We ran rev-vdW-DF2 on Cu substituting for one Ti atom at a depth of 2.2 Å in Ti(0001) (remark: magnetic, but relaxed without spin) and found that its height of Cu above the clean surface's top atoms is -2.33 Å, its displacement of Cu from the lattice site is 0.16 Å, its distance from Cu to the nearest Ti is 2.70 Å, its Bader charge of Cu is -1.25 e and its largest displacement of a host atom is 0.18 Å.